First-principles data

Crystal	Space group	Case	Theory	Remark	Result
Hf₄ZrCu	P4/mmm	-	r²SCAN	-	lattice constant a 3.149 Å; lattice constant c 12.43 Å
Ruddlesden-Popper Ba₂ZrO₄	I4/mmm	strontium-on-zirconium substitution, 1/5 substitution	WC	doubtful: it includes the strain energy of another functional's geometry	substitution energy 7.90 eV
Fe4PtNi3	R3m	(11-20) surface, 3.8 Å film	EAM (force field)	-	surface energy 2.07 J/m²
Ti₄Mo₃Al₉	P4/mmm	neutral titanium vacancy (site 2 of 3), 32-atom cell, chemical potentials of the pure elements	vdW-DF-cx	doubtful: it includes the strain energy of another functional's geometry	formation energy 1.97 eV
Ni₂B₂ClF₉	P1	well-separated dopants	rVV10	not the ground state	net spin moment of the cell 8 μB; largest spin moment on one atom 1.740 μB
InAl₂NP₂	I4̄m2	-	HSE06	-	volume 17.7 Å³ per atom
Sn₂Te₃	R3̄m	-	HSE06	doubtful: it includes the strain energy of another functional's geometry	formation energy -0.20 eV per atom
Y₄IrIn	F4̄3m	cobalt-on-iridium substitution, 1/4 substitution	r²SCAN	-	substitution energy 2.24 eV
Ti₆TaAlC₄	P6̄m2	neutral oxygen interstitial, 48-atom cell, chemical potentials of the pure elements	HSE06	doubtful: it includes the strain energy of another functional's geometry	formation energy -5.15 eV
KPtO₆I	P312	(112̄0) face, d_slab = 10.4 Å	HSE06	-	electron affinity 4.98 eV
La2Ir2Pt2P3	I-4m2	neutral P vacancy (4-fold site), 36-atom cell	r²SCAN	-	density of states within about 0.4 eV of the Fermi level 0.376 states/eV per atom
Sc₄BBr₃Cl₂	C2/m	(010) face, d_slab = 5.4 Å	HSE06	-	calculated band gap 0.00 eV